Computed values

monoclinic Y$_{3}$NiPd$_{2}$ [P2$_{1}$/m] by r²SCAN → density of states at the Fermi level 0.68 per eV per atom
orthorhombic Mg$_{2}$FeB$_{6}$ [Pbam] by r²SCAN → 3d-projected electron count per Fe site in the occupied bands 6.8, occupied Fe 3d band center relative to the Fermi level -1.92 eV, 2p-projected electron count per B site in the occupied bands 2.8, occupied B 2p band center relative to the Fermi level -4.25 eV
monoclinic Au$_{7}$Sn [C2/m] by r²SCAN → real part of the dielectric constant at a wavelength of 633 nm -16, absorptive part ε$_{2}$ of the complex permittivity for 633 nm light 11
tetragonal Mg$_{4}$MnAu$_{5}$ [P4/mmm] by r²SCAN → density of states at the Fermi level 0.29 per eV per atom
Eu3US6 [R-3] by r²SCAN+rVV10 → E$_{f}$ -2.11 eV per atom
ZnSeO4 [Cmcm] by r²SCAN → energy separation between the two highest valence bands 0.00 eV
Au7GaSn2Sb2 [I4/mmm] by r²SCAN → lightness in the CIE L*a*b* color space 87, CIELAB a* (+ red, − green) -1, CIELAB b* (+ yellow, − blue) 5, C* 5
orthorhombic CaIr$_{5}$P$_{2}$ [Immm] by r²SCAN → 5d-projected electron count per Ir site in the occupied bands 8.0, occupied Ir 5d band center relative to the Fermi level -3.16 eV, 3p-projected electron count per P site in the occupied bands 3.4, occupied P 3p band center relative to the Fermi level -6.04 eV
orthorhombic EuCoAs$_{2}$ [Cmcm] by r²SCAN → minimum Co–As interatomic distance 2.27 Å, minimum Eu–As interatomic distance 3.12 Å
hexagonal ferric phosphate [P6$_{4}$22] by r²SCAN+U → energy above the hull (EAH) 39 meV atom⁻¹, calculated density 2.60 g/cc; vs expt.: FePO4 (α, trigonal, P3121): density 3.02 g/cm³
tetragonal CaLaNiO$_{4}$ [I4mm] by r²SCAN+U → second-order elastic constant C$_{11}$ 277 GPa, second-order elastic constant C$_{12}$ 63.0 GPa, second-order elastic constant C$_{13}$ 115 GPa, second-order elastic constant C$_{33}$ 260 GPa, second-order elastic constant C$_{44}$ 82.3 GPa, second-order elastic constant C$_{66}$ 68.1 GPa
C20H34N4O8 [P-1] by r²SCAN+rVV10 → m$_{h}$* at 23° from [110] 40 m₀
CuZn6Ga2 [Immm] by r²SCAN → mean Bader basin volume V$_{Bader}$ of Cu 14.9 Å3, mean Bader basin volume V$_{Bader}$ of Zn 16.2 Å3, mean Bader basin volume V$_{Bader}$ of Ga 18.4 Å3
Sc5SeS4 [Immm] by r²SCAN → optical reflectivity R at 450 nm 21 %, optical reflectivity R at 550 nm 63 %, optical reflectivity R at 633 nm 75 %, optical reflectivity R at 650 nm 77 %
delafossite silver ferrite [R$\bar{3}$m] by r²SCAN+U → second-order elastic constant C$_{11}$ 223 GPa, second-order elastic constant C$_{12}$ 82.5 GPa, second-order elastic constant C$_{13}$ 92.3 GPa, second-order elastic constant C$_{33}$ 406 GPa, second-order elastic constant C$_{44}$ 11.5 GPa, second-order elastic constant C$_{14}$ 0.2 GPa
Tl2MnInO6 [P1] by r²SCAN → second-order elastic constant C$_{44}$ 49.8 GPa, second-order elastic constant C$_{55}$ 56.9 GPa, second-order elastic constant C$_{66}$ 64.6 GPa, second-order elastic constant C$_{14}$ 2.1 GPa, second-order elastic constant C$_{15}$ -1.8 GPa, second-order elastic constant C$_{16}$ 15.6 GPa
monoclinic Ca$_{2}$(C$_{2}$O$_{4}$)Cl$_{2}$·2H$_{2}$O [C2/m] by GW (G0W0@r²SCAN) → computed band gap 7.24 eV
Mg3AlSn2 [Cmmm] by r²SCAN → 3p-projected electron count per Al site in the occupied bands 2.7, occupied Al 3p band center relative to the Fermi level -3.38 eV, 5s-projected electron count per Sn site in the occupied bands 1.7, occupied Sn 5s band center relative to the Fermi level -7.33 eV, 5p-projected electron count per Sn site in the occupied bands 3.4, occupied Sn 5p band center relative to the Fermi level -3.13 eV
orthorhombic K$_{2}$Zn$_{4}$Mn$_{2}$Si$_{4}$O$_{15}$ [Imm2] by HSE06 → computed smallest direct band-gap energy E$_{g}$,dir 3.25 eV
orthorhombic C$_{8}$H$_{3}$F$_{2}$NO [P2$_{1}$2$_{1}$2$_{1}$] by r²SCAN+rVV10 → electron effective mass along [010] 3.0 m₀, a-axis electron effective mass 10 m₀
monoclinic Mn$_{2}$FeSe$_{4}$ [C2/m] by r²SCAN → atomic volume 19.9 Å^3/atom
orthorhombic KSi$_{2}$N$_{3}$ [Cmc2$_{1}$] by r²SCAN shifted to the HSE06 gap → long-wavelength refractive index 2.00, ε$_{∞}$ 3.98, refractive index n (λ = 589 nm) 2.03, optical birefringence (λ → ∞) 0.080, Δn at 589 nm 0.091, V$_{d}$ 44
rhombohedral ordered SnSe$_{0.5}$S$_{0.5}$ [R$\bar{3}$m] by r²SCAN+rVV10 → imaginary part of the interband dielectric function at 0.5 eV 20, imaginary part of the interband dielectric function at 0.75 eV 16, imaginary part of the interband dielectric function at 1 eV 17, imaginary part of the interband dielectric function at 1.25 eV 21, imaginary part of the interband dielectric function at 1.5 eV 24, imaginary part of the interband dielectric function at 2 eV 35
monoclinic Ag$_{2}$Au$_{6}$Sb [C2/m] by r²SCAN → unscreened free-carrier plasma energy ħω_p 5.76 eV, localized surface plasmon resonance quality factor −ε$_{1}$/ε$_{2}$ at 633 nm 1.0, solar absorptance α$_{s}$ (opaque) 28 %, visible light transmittance of a 10 nm film 29 %, energy width ΔE of the hyperbolic window 0.00 eV, average interband dielectric loss factor ε″ over the 800–2500 nm band 49
tetragonal Pd$_{7}$Ge$_{2}$Bi [I4/mmm] by r²SCAN → 6s-projected electron count per Bi site in the occupied bands 1.7, occupied Bi 6s band center relative to the Fermi level -11.33 eV, 6p-projected electron count per Bi site in the occupied bands 3.1, occupied Bi 6p band center relative to the Fermi level -4.22 eV
hexagonal ZrPdGa [P6$_{3}$/mmc] by r²SCAN → imaginary part of the interband dielectric function at 0.5 eV 62, imaginary part of the interband dielectric function at 0.75 eV 36, imaginary part of the interband dielectric function at 1 eV 23, imaginary part of the interband dielectric function at 1.25 eV 19, imaginary part of the interband dielectric function at 1.5 eV 21, imaginary part of the interband dielectric function at 2 eV 19
orthorhombic Ta$_{6}$NbRh [Amm2] by r²SCAN → lightness in the CIE L*a*b* color space 82, CIELAB a* (+ red, − green) -1, CIELAB b* (+ yellow, − blue) 5, C* 5
C4H10Cl4MoO2 [Cc] by r²SCAN+rVV10 → electron effective mass along c 24 m₀
Ho2Ru3Ge5 [Ibam] by r²SCAN → atomic volume 17.4 Å^3/atom
tetragonal La$_{2}$YInC [P4/mmm] by r²SCAN → unscreened free-carrier plasma energy ħω_p 1.46 eV, lowest bulk plasmon energy 12.08 eV, solar absorptance α$_{s}$ (opaque) 51 %, visible light transmittance of a 10 nm film 27 %, energy width ΔE of the hyperbolic window 0.00 eV, average interband dielectric loss factor ε″ over the 800–2500 nm band 23
Ti2Pd6Au [C2/m] by r²SCAN → imaginary part of the interband dielectric function at 3 eV 24, imaginary part of the interband dielectric function at 5 eV 5.6
monoclinic CsBaZnBr$_{5}$ [C2/c] by r²SCAN+rVV10 shifted to the HSE06 gap → photon energy at which the direct absorption coefficient reaches 1 μm⁻¹ 5.17 eV, computed blueshift of the absorption onset from the bandgap 0.06 eV, photon energy at which the direct absorption coefficient reaches 10 μm⁻¹ 5.80 eV, coefficient of direct absorption for 589 nm light 0.00 per μm, ideal PCE at 0.5 μm absorber thickness (direct transitions only) 0.0 %